{"formula": "K2SrCdSb2", "sg": "No. 115", "case": "at the lattice parameters of Rb2SrCdSb2", "xc": "r2SCAN", "remark": "doubtful", "hole mass (harmonic mean over directions) [m_e]": 0.402}
{"formula": "K2CaPbCl6", "sg": "No. 225", "xc": "DSH", "calculated smallest direct gap [eV]": 6.849, "median energy of the optical transitions [eV]": 10.95}
{"formula": "B8P6SbAs", "sg": "Amm2", "case": "-3.6% uniaxial strain along [001]", "xc": "GFN1-xTB (tight binding)", "volume [Å³ per atom]": 12.4}
{"formula": "RbH2I", "sg": "No. 59", "xc": "rev-vdW-DF2", "remark": "doubtful", "hole mass (harmonic mean over directions) [m_e]": 1.611}
{"formula": "La4ScGa3O12", "sg": "No. 2", "xc": "r²SCAN+rVV10", "volume [Å³ per atom]": 12.1}
{"formula": "PbH4", "sg": "No. 217", "xc": "LDA", "remark": "doubtful", "hole mass (harmonic mean over directions) [m_e]": 0.860}
{"formula": "CaLaInSn", "sg": "No. 38", "xc": "PET-MAD-S 1.6 (machine-learned potential)", "shear modulus (Hill average) [GPa]": 26.33, "Young's modulus (Hill average) [GPa]": 66.31, "Poisson's ratio (Hill average)": 0.259, "longitudinal speed of sound in a polycrystal [km/s]": 3.840, "transverse speed of sound in a polycrystal [km/s]": 2.190, "elastic Debye temperature [K]": 230.2}
{"formula": "Bi2Te3O10", "sg": "C2/c", "case": "-2.25% biaxial strain in the (001) plane", "xc": "PBEsol", "hole mass (harmonic mean over directions) [m_e]": 1.430, "energy relative to the unstrained cell [meV/atom]": 4.024, "mean in-plane stress, positive in tension [GPa]": -1.603}
{"formula": "SrAg2Te2", "sg": "C2/c", "xc": "PBEsol", "formation energy [eV per atom]": -0.63}
{"formula": "ZnNbF6", "sg": "Fm-3m", "case": "-1.5% biaxial strain in the (001) plane, other dimensions held", "xc": "r2SCAN", "energy relative to the unstrained cell [meV/atom]": 6.426, "mean in-plane stress, positive in tension [GPa]": -4.053}
{"formula": "Ba3Zn2Sn4", "sg": "No. 12", "xc": "PBEsol", "density of states within about 0.2 eV of the Fermi level [states/eV per atom]": 0.297, "shear modulus (Hill average) [GPa]": 28.18, "Young's modulus (Hill average) [GPa]": 68.38, "Poisson's ratio (Hill average)": 0.213, "longitudinal speed of sound in a polycrystal [km/s]": 3.602, "transverse speed of sound in a polycrystal [km/s]": 2.174}
{"formula": "GaSnBi", "sg": "No. 107", "case": "under biaxial strain of -1% in the (100) plane", "xc": "PBEsol", "volume [Å³ per atom]": 24.7}
{"formula": "ScNbInC", "sg": "No. 164", "xc": "MACE-MPA-0 (machine-learned potential)", "shear modulus (Hill average) [GPa]": 63.09, "Young's modulus (Hill average) [GPa]": 159.4, "elastic constant C11 [GPa]": 209.7, "elastic constant C12 [GPa]": 81.60, "elastic constant C13 [GPa]": 59.24, "elastic constant C33 [GPa]": 193.1}
{"formula": "PdGeS2Se", "sg": "No. 12", "case": "(010) plane strained biaxially by +1.5%, remaining dimensions unchanged", "xc": "HSE06", "calculated smallest direct gap [eV]": 2.372}
{"formula": "MnRuBr6", "sg": "C2/m", "xc": "HSEsol", "largest spin moment on one atom [μB]": 4.523}
{"formula": "niobium monosulfide", "sg": "No. 187", "case": "+0.75% axial strain in the [1-100] direction", "xc": "HSE06", "density of states within about 0.2 eV of the Fermi level [states/eV per atom]": 0.514, "mean Fermi velocity [10⁵ m/s]": 6.779, "energy relative to the unstrained cell [meV/atom]": 0.652, "uniaxial stress, positive in tension [GPa]": 1.778}